Calculated properties

compound; system; functional; remark; result
CsCl-structured RuAl(110) with a thin SiC capping layer made by melt-quenching; layer areal density 44 atoms/nm², average of 2 samples, 101 Å² in-plane cell; DFT-r2SCAN; "not checked against measurements; a learned potential made the layer"; "k∥-conserving fraction of electron reflection 0.76; fraction of electron reflection that is interband 0.27"
O vacancy near the amorphous Al2O3/amorphous InGaZn4O7 interface; distance to interface 1 = 0.7 Å, in a-Al2O3, nearest neighbors 2 × Al, 1 × Zn; DFT-HSE06; "one site in one model; shallow levels aren't counted; includes a wider rearrangement of the stack; a lower structure may be missing"; equilibrium charge state over the entire bandgap of amorphous InGaZn4O7 2 e
isolated neutral Ir–Tl atom pair; lowest-energy state found, with respect to the isolated atoms; scalar-relativistic MP2; "not checked against measurements; lacks spin-orbit coupling, which matters here"; "interaction energy at a separation of 1.2 Å 150.0 eV; interaction energy at a separation of 1.3 Å 96.26 eV; interaction energy at a separation of 1.4 Å 61.57 eV; interaction energy at a separation of 1.5 Å 38.85 eV; interaction energy at a separation of 1.6 Å 23.88 eV; interaction energy at a separation of 2 Å 1.161 eV"
amorphous Ga2O3; "O atom (bonded to 3 Ga; 3.65 Å from the defect) at an O vacancy (charge +2; the missing O was bonded to 3 Ga; nearest metals Ga at 1.9 Å, Ga at 2.1 Å, Ga at 2.3 Å, Ga at 3.0 Å and Ga at 3.1 Å)"; DFT-r2SCAN; "such values missed their lab check; a learned potential made the glass; includes a lasting rearrangement of the glass"; "¹⁷O QCC (C_Q) 5.22 MHz; asymmetry parameter of the nuclear quadrupole interaction 0.22"